Fe (elemental iron) (Fm-3m) was studied in PET-OMat-S (machine-learned potential), where its bulk modulus B_0 equals 107 GPa. In the lab, Fe (α, Im-3m) shows a bulk modulus of 170 GPa.
W (wolfram) was studied in DFT (PBEsol), where its c44 equals 151.7 GPa, its polycrystalline Poisson's ratio ν (Hill average) equals 0.291, its polycrystalline longitudinal sound velocity equals 5.249 km/s, its shear sound speed (polycrystalline) equals 2.852 km/s and its θ_D^el equals 378.1 K. In the lab, it shows a C44 of 151.4 GPa (single crystal), a Poisson's ratio of 0.2799 (cubic, 298 K), a longitudinal speed of sound of 5.22 km/s (ultrasonic), a transverse speed of sound of 2887 m/s (293 K, annealed) and a Debye temperature of 310 K (bcc, mean value).